DFT results

At the PET-OMAD-S (machine-learned potential) level, a cubic Cs$_2$SiF$_6$(110) slab (Fm$\bar{3}$m) (9.4 Å thick film) shows a specific surface energy of 0.15 J/m^2.